DFT results

| Formula | Symmetry | System | Theory | Result |
|---|---|---|---|---|
| Zn$_3$Sn$_4$O$_7$ (zinc tin oxide) | Cmc2$_1$ | - | r2SCAN with independent particles and HSE06's gap | Abbe's number 10.1; polarization-dependent absorption edge shift 0.36 eV; independent-particle electronic dielectric constant 4.72; theoretical maximum solar cell efficiency for a film 500 nm thick 2.9 %; absorption coefficient at 589 nm 0.00 per μm |
| BaLa4O6 | Cmcm | - | r2SCAN, for the best-conducting or the mean polarisation | energy of the first plasmon for the polarisation of highest conductivity or averaged over polarisations 1.83 eV |
| strontium dioxide | C2/c | gap: G0W0 | G0W0@r2SCAN | calculated minimum direct G0W0 band gap without excitonic effects 6.45 eV |
| CoCr(BO$_3$)$_2$ | P2/c | - | r2SCAN+U | phonon mean free path at 50% cumulative lattice thermal conductivity at 300 K (BTE, r2SCAN+U) 76.5 nm; four-phonon contribution to the total scattering rate of heat-carrying phonons at 300 K (BTE, r2SCAN+U) 2.0 % |
| layered LiRhO$_2$ | - | - | r2SCAN | enthalpy of formation -1.43 eV/atom |
| Sn5SbAs4 | R-3m | - | r2SCAN | minimum directional plasma frequency 7.18 eV; maximum plasma frequency over all directions 7.20 eV; a-axis plasma frequency 7.20 eV; b-axis plasma energy ħω_p 7.20 eV; plasma frequency along the c axis 7.18 eV; rms group velocity of electrons at the Fermi energy 11.50 10⁵ m/s |
| Th$_2$CN | R$\bar{3}$m | - | the RPA on formation and cohesion (on r2SCAN's orbitals) | RPA energy of formation ΔE$_f$ -1.01 eV/atom |
| intermetallic Fe$_3$Ni$_2$ | I4/mmm | - | G0W0@PBEsol | τ$_e$ at 2 eV (G₀W₀, PBEsol starting point) 3.3 fs; hot-electron inelastic scattering length at 2 eV by G0W0 starting from PBEsol 1.1 nm; hot-electron inelastic scattering length at 5 eV by G0W0 starting from PBEsol 1.3 nm; inelastic lifetime τ of 2 eV holes from PBEsol-based G0W0 2.0 fs; hole IMFP at 2 eV from PBEsol-based G0W0 0.4 nm; PBEsol-based G₀W₀ electron inelastic mean free path ratio (majority over minority spin) at 2 eV 22.3 |